Calculated properties

r2SCAN+rVV10 run on MoRuP in P-62m, (10-10) surface plane, 10.5 Å thick finished: workfunction = 4.14 eV
PBE run on C2Si in P3m1, (11-20) surface, 7.4 Å film finished: workfunction = 4.84 eV
LDA run on face-centered cubic copper, (1 1 1) surface plane, 10.5 Å thick finished: workfunction = 5.21 eV [experiment: work function 4.89 eV (fcc, single crystal, (111) face)]
RPBE run on WMoSi4 in C2/m, (100) surface, 11.7 Å film finished: workfunction = 4.40 eV
r²SCAN run on FeNiB2, (010)-oriented film, ca. 7 Å thick, in the ordered crystal's own setting (remark: doubtful) finished: workfunction = 4.75 eV
PBE run on rock-salt YSb in Fm-3m, (001) surface, 12.2 Å film finished: workfunction = 4.25 eV
LAK run on tr6-calcium digermanide, (11-20) surface plane, 8.0 Å thick finished: workfunction = 3.72 eV
PW91 run on WC-type molybdenum phosphide, (11-20) surface plane, 11.2 Å thick finished: workfunction = 4.60 eV
PBE run on BaPtGe in P213, (0 0 1) surface plane, 6.8 Å thick finished: workfunction = 2.93 eV
TPSS run on OsSbS in P21/c, (0 0 1) surface plane, 11.6 Å thick finished: workfunction = 4.54 eV
PBE run on WMoGeSi3 in Amm2, (0 1 0) surface plane, 9.1 Å thick finished: workfunction = 4.28 eV
PBE run on CuZnSn in Fmmm, (1 1 0) surface plane, 6.8 Å thick finished: workfunction = 3.91 eV
PBE run on Fe3Si in Fm-3m, (110) surface, 7.9 Å film finished: workfunction = 4.74 eV
optB88-vdW run on 3R-niobium disulfide, 2D sheet, thickness 1 layer finished: workfunction = 6.30 eV
PBE run on GaAl5 in C2/m, (100) surface, 12.0 Å film finished: workfunction = 4.04 eV
PBEsol run on Rh in Fm-3m, (311) surface, 9.1 Å film finished: workfunction = 4.94 eV [experiment: Rh (Fm-3m): work function 4.65 eV (mean of literature values, surface cleanliness less certain)]